Calculated properties

copper germanium sulfide (Cu$_{2}$GeS$_{3}$) [Imm2], uniaxially strained by +2.4% along [001], zero transverse strain | CHGNet 0.3.0 (machine-learned potential) (remark: without LO-TO splitting) | highest-frequency Γ mode without LO–TO splitting 271 cm^-1